Computed values

* In8Ge2Sb4SeS [Amm2]: DFT (PBEsol) alloy formation enthalpy from the I-42m parent compounds In4GeSb2Se and In4GeSb2S 0.802 meV per atom